DFT results

r2SCAN with spin–orbit coupling predicts that mobile holes (h⁺) in LaYO3 in Imma has a thermoelectric power at 600 K and a carrier density of 1e+18 cm⁻³ of 732 μV/K, a thermoelectric power at 600 K and a carrier density of 1e+19 cm⁻³ of 534 μV/K, a thermoelectric power at 600 K and a carrier density of 1e+20 cm⁻³ of 343 μV/K and a thermoelectric power at 600 K and a carrier density of 1e+21 cm⁻³ of 182 μV/K.